DFT (PBE) gives a slab model of the (100) surface of CoGeIrSi (thickness ≈ 14 Å, indices referred to the ordered cell) an a of 4.646 angstrom, a cell length b of 4.780 angstrom, a ⟨d_NN⟩ of 2.385 angstrom and a vertical distance between the top and bottom atoms of 12.66 angstrom.
DFT (PBEsol) gives CoNi2Si6 (I4/mmm) an a of 3.782 angstrom, a length of lattice vector c of 16.04 angstrom, a volumetric mass density of 4.992 g/cm^3, a ⟨d_NN⟩ of 2.303 angstrom and a minimum interatomic distance of 2.299 angstrom.
DFT (PBE) predicts that Nb_Hf (site 2 of 2) in ordered Hf₀.₇₅Zr₀.₂₅O₂ (Pmm2, no. 25) (substitution level 1/6) has an a of 3.596 angstrom, a cell length b of 7.196 angstrom, a length of lattice vector c of 5.234 angstrom, an average bond length at the dopant site (4 nearest neighbors) of 2.007 angstrom and a relative change in volume per atom of -0.170 %.
DFT-LDA predicts that Mg₂O₃Zn (P2₁/m, no. 11) has an a of 5.114 angstrom, a cell length b of 2.963 angstrom, a length of lattice vector c of 7.246 angstrom, a volumetric mass density of 4.901 g/cm^3, a ⟨d_NN⟩ of 2.080 angstrom and a lattice angle β of the conventional cell of 90.07 deg.